Simulation summary

(100) monoclinic In3Ga2Sn2 surface in C2/m, 15.3-Å-thick slab by DFT-HSE06 => computed electronic band gap 0.00 eV
(110) tetragonal TiVC surface in I-42d, 7.3-Å-thick slab by DFT-PBEsol => computed electronic band gap 0.00 eV